Pd on Zr's site in monoclinic ZrO2 (space group P21/c) (charge -2, atom: Zr with 7 O at 1.96 to 2.30 Å, 4.1 Å from the defect) was studied in HSE06 ΔSCF on r²SCAN geometries (remark: such values missed their lab check, which had only other elements), where its Zr 3d BE shift vs. pristine crystal equals -0.70 eV. A complex of Si-site As and Si-site Zr in quartz (SiO₂) (space group P3₂21) (charge +1, atom: Zr with 4 O at 1.92 to 2.02 Å, part of the defect) was studied in PBEsol ΔSCF on r²SCAN geometries (remark: such values missed their lab check, which had only other elements), where its ΔEB(Zr 3d) relative to Zr_Si (q = 0) equals 1.12 eV. A Zr atom (bonded to 6 O at 2.01 to 2.36 Å; 2.2 Å from the defect's centre; 3.7 Å into the orthorhombic Hf0.5Zr0.5O2 from the interface) at an O vacancy (charge 0; 1.8 Å into the orthorhombic Hf0.5Zr0.5O2 from the interface) in a stack of orthorhombic Hf0.5Zr0.5O2(100) on amorphous SiO2 was studied in r²SCAN ΔSCF on HSE06 geometries (remark: atoms' shifts narrowly missed their lab check; one small model of the interface; the alloy is an ordered stand-in), where its Zr 3d binding energy shift with respect to the same atom without the defect equals -0.98 eV. A vacancy of O in HfZrO4 (space group Pc) (polar orthorhombic phase, Hf and Zr in alternate (001) planes, charge 0, on the O site with 2 Hf at 2.12 to 2.24 Å and 2 Zr at 2.15 to 2.26 Å, atom: Zr with 6 O at 2.05 to 2.24 Å, 2.1 Å from the defect) was studied in r²SCAN ΔSCF (remark: such values missed their lab check, which had only other elements), where its Zr 3d BE shift vs. pristine crystal equals -1.12 eV, its Zr 3d BE shift due to initial-state effects, relative to the perfect lattice equals -0.52 eV and its final-state term of the Zr 3d CLS (referenced to the defect-free bulk) equals -0.60 eV. A Zr atom (bonded to 6 O at 1.99 to 2.61 Å; 2.2 Å from the defect's centre; 0.6 Å into the amorphous ZrO2 from the interface) at an O vacancy (charge +2; 0.3 Å into the amorphous Al2O3 from the interface) in a stack of amorphous ZrO₂/amorphous Al₂O₃ heterostructure was studied in r²SCAN ΔSCF on HSE06 geometries (remark: atoms' shifts narrowly missed their lab check; one small model of the interface; includes a wider rearrangement of the stack; atoms move off their sites; the defect has rebonded away from its first site; not converged with the cell's size), where its Zr 3d binding energy shift with respect to the same atom without the defect equals 0.56 eV. A Zr atom (bonded to 8 O at 2.08 to 2.51 Å; 2.1 Å from the defect's centre; 3.1 Å into the monoclinic ZrO2(010) from the electrode's outer plane) at an O vacancy (2.0 Å into the monoclinic ZrO2(010) from the electrode's outer plane) in a stack of monoclinic ZrO2(010) between TiN(001) electrodes with 5.5 more O per nm² was studied in PBEsol ΔSCF on r²SCAN geometries (remark: atoms' shifts narrowly missed their lab check; one small model of the interface; includes a wider rearrangement of the stack; atoms move off their sites; the defect has rebonded away from its first site; without the defect, a final state screened by an electron from the metal, up to 1 eV under the poorly screened one; a final state screened by an electron from the metal, up to 1 eV under the poorly screened one), where its Zr 3d binding energy shift with respect to the same atom without the defect equals 0.11 eV, its initial-state part of the defect-induced Zr 3d BE shift (same atom, with vs. without the defect) equals 0.17 eV and its screening part of the defect-induced Zr 3d core-level shift (same atom, with vs. without the defect) equals -0.06 eV. Within HSE06 ΔSCF, a Zr atom (bonded to 6 O at 1.97 to 2.82 Å; 5.2 Å into the amorphous ZrO2 from the interface) in a stack of amorphous ZrO2 on amorphous SiO2 (remark: atoms' shifts narrowly missed their lab check; one small model of the interface) is found to have a Zr 3d core-level shift with respect to the mean binding energy in the a-ZrO₂ interior of -0.30 eV. A Zr atom (bonded to 6 O at 2.10 to 2.41 Å and 1 C at 2.17 Å; bonded to the added C; 2.7 Å into the orthorhombic Hf0.5Zr0.5O2 from the electrode's outer plane that the polarization points away from) at C on O's site (1.4 Å outside the electrode's outer plane that the polarization points away from) in a stack of orthorhombic Hf₀.₅Zr₀.₅O₂ thin film between (111)-oriented TiN electrodes, with 5.6 additional oxygen atoms per square nanometer was studied in PBEsol ΔSCF on r²SCAN geometries (remark: atoms' shifts narrowly missed their lab check; one small model of the interface; the oxide has a head-to-head domain wall; without the defect, a final state screened by an electron from the metal, up to 1 eV under the poorly screened one; a final state screened by an electron from the metal, up to 1 eV under the poorly screened one), where its Zr 3d binding energy shift with respect to the same atom without the defect equals -0.70 eV, its initial-state part of the defect-induced Zr 3d BE shift (same atom, with vs. without the defect) equals -0.79 eV and its screening part of the defect-induced Zr 3d core-level shift (same atom, with vs. without the defect) equals 0.09 eV. Within r²SCAN ΔSCF, a Zr atom (bonded to 6 O at 2.06 to 2.14 Å; 5.0 Å into the amorphous ZrO2 from the electrode's outer plane) in a stack of Pt(111)/a-ZrO₂/Pt(111) (remark: atoms' shifts narrowly missed their lab check; one small model of the interface; the shift's zero is unsure by a few tenths of an eV) is found to have a Zr 3d peak shift toward higher binding energy from the average position in a-ZrO₂ at 3 to 5.5 Å from the metal surface of -0.25 eV.